At the SevenNet-0 (machine-learned potential) level, TiMoRuPt in Ama2 shows a formation energy of -0.47 eV/atom.